Calculated properties

crystal & space group & case & theory & remark & result & experiment \\
\hline
(110) cubic Ti₃Ir surface & Fm3̄m & d_slab = 8.8 Å & hybrid DFT (HSE06) & - & density of states N(E) averaged over approximately EF ± 0.2 eV 0.948 states/eV per atom & - \\
(010) brookite TiO₂ surface & Pbca & d_slab = 13.8 Å & hybrid DFT (HSE06) & - & conduction band minimum below the vacuum level 4.95 eV & TiO2 (phase not stated): electron affinity 4.1 eV (from conduction band minimum versus vacuum) \\
A15 Ti₃Pt & - & Ta replacing Ti, 1 in every 24 substituted & DFT (r2SCAN) & - & substitution energy 0.15 eV & - \\
SrB2S4 & Cc & N substituting for S (site 2 of 4), 1 in 24 & HISS & doubtful: the cell isn't fully relaxed & theoretical largest energy gap near the Fermi level 2.772 eV; theoretical energy separation between the highest filled and lowest empty states 2.772 eV; total magnetic moment per cell 1 μ_B; maximum spin magnetic moment on a single atom 0.494 μ_B & - \\
monoclinic Zr₂Se₃Te & Cm & two-dimensional structure, 2L & HSE06+D3 & - & ionization potential 5.45 eV & - \\
Zn2In2O5 & R3m & - & r2SCAN+D3(BJ)-ATM & - & ΔEf -1.68 eV atom⁻¹ & - \\
(112̄0) trigonal Rb₂LiRhH₆ surface & P3̄m1 & d_slab = 8.9 Å & DFT (PBEsol) & - & E_surf 0.34 J/m2 & - \\
trigonal VSn₄S₃Se₇ & P3m1 & In replacing Sn (site 2 of 4), 1 in every 12 substituted & rVV10 & doubtful: the cells may differ in a second way, such as a distortion that only some of them made, so their differences needn't come from the stated change & total magnetic moment per cell 3.35 μ_B & - \\
Gadox (Gd₂O₂S) & - & (101̄1) facet, d_slab = 8.9 Å & hybrid DFT (HSE06) & - & net spin moment 2.80 μB/atom & - \\
(101̄0) trigonal HgBi₂ surface & P3̄m1 & d_slab = 3.9 Å & r2SCAN+D3(BJ)+SOC & doubtful & work function 4.01 eV & - \\
trigonal PbSe & P3̄m1 & neutral antisite Se on the Pb sublattice, 36-site supercell, μ_Pb at the Pb-rich limit & mBEEF & doubtful: it includes the strain energy of another functional's geometry & E_form 4.20 eV & - \\
(001) orthorhombic LaNiGe₂ surface & Pnma & d_slab = 10.5 Å & r2SCAN+rVV10 & - & E_surf 1.44 J/m2 & - \\
Au₃SnBi₃ & - & thin (101̄1)-oriented layer, thickness t ≈ 14 Å (ordered-cell indices), Sb substitution at the outermost Bi sites & DFT (r2SCAN) & - & theoretical band gap 0.00 eV & - \\
Be2Re & - & (10-10) film, about 11 Å thick, with Ga for the outermost Be & MS-PBEl & - & density of states N(E) averaged over approximately EF ± 0.2 eV 0.420 states/eV per atom & - \\
NaSr3TaO6 & R-3c & neutral Na vacancy, 44-atom cell, from the pure elements & DFT (PBEsol) & - & E_form 3.33 eV & - \\
CdFe2O4 & I41/amd & - & DFT (r2SCAN) & - & maximum spin magnetic moment on a single atom 4.031 μ_B & - \\